MoN (Pnma), Cr interstitial by r2SCAN → Cr Bader charge 0.84 e, magnetic moment on the Cr atom 0 μ_B, relaxation volume 13.6 Å^3, nearest Cr–N separation 1.81 Å, nearest Cr–Mo separation 2.35 Å